First-principles data

With r2SCAN+U, we obtain for EuAg7Mn7InF48 in P1 (remark: the magnetic order is undecided) a largest local moment of 5.80 Bohr magnetons, a saturation magnetisation μ_0M_s of 0.28 T and a lowest energy among non-FM spin configurations, referenced to FM of -15.2 meV per magnetic atom.
With r2SCAN, we obtain for V<sub>2</sub>HfN<sub>3</sub> in P2/c a largest local moment of 1.43 Bohr magnetons, a saturation magnetisation μ_0M_s of 0.00 T and a lowest energy among non-FM spin configurations, referenced to FM of -249 meV per magnetic atom.
Calculations on Ni<sub>5</sub>MnMg<sub>3</sub> in P-3m1 with r2SCAN (remark: the magnetic order is undecided) yield a largest local moment of 3.46 Bohr magnetons, a saturation magnetisation μ_0M_s of 0.00 T, a magnitude of the spin polarisation of the Fermi-level density of states of 0.00 % and a lowest energy among non-FM spin configurations, referenced to FM of -2 meV per magnetic atom.
Calculations on GaCrO4 in C2/m with r2SCAN yield a largest local moment of 0.78 Bohr magnetons, a saturation magnetisation μ_0M_s of 0.00 T and a lowest energy among non-FM spin configurations, referenced to FM of -1 meV per magnetic atom.